Crystal  Symmetry  Method  Saturation magnetisation μ_0M_s [T]  Spin polarization P at the Fermi energy [%]
Ce₃Y₅N₈  R3̄m  DFT-r2SCAN  0.087  60